At the WC level, CdIn₂Se₄ (cadmium indium selenide) [P4̄2m] (ε_biax = +1% in the (001) plane, all other strains zero) shows a computed band gap of 0.8 eV. When unstrained CdIn2Se4 (α, P-42m) is measured, the band gap is 1.51 eV (300 K, indirect, absorption). At the PBE level, InGaN₂ (indium gallium nitride) [P4̄m2] (ε_biax = -3% in the (001) plane, all other strains zero) shows an average nearest-neighbor distance of 1.998 angstrom, a shortest Ga nearest-neighbour distance of 1.956 angstrom and a maximum first-shell bond length around gallium of 1.956 angstrom. According to PBE+D3(BJ), HfSnS4 [P-3m1] has a minimum optical phonon frequency ω_min at the Γ point (imaginary modes negative) of 26.17 1/cm and a ⟨ε∞⟩ of 8.292. According to PBEsol, HfTa2 [Fd-3m] has a DOS within ~0.2 eV of EF of 2.100 states/eV per atom. According to MACE-MPA-0 (machine-learned potential), Cr2MoO9 [P4/mmm] (remark: without LO-TO splitting) has a maximum zone-center phonon frequency (no LO-TO splitting) of 756 1/cm. At the PBE level, Y₂CoAl₈ intermetallic [P4/mmm] shows a formation energy per atom of -0.5 eV per atom. At the PBE+U level, TbGdFe₈B₂ (terbium gadolinium iron boride) [P6/mmm] (remark: 4f levels left out) shows a computed band gap on the k-point mesh, which may exceed the true gap (0 if below 0.1 eV) of 0.00 eV. According to PBEsol, Sr₂ScTaO₆ (strontium scandium tantalum oxide) [P4/mmm] has a formation energy per atom of -3.2 eV per atom.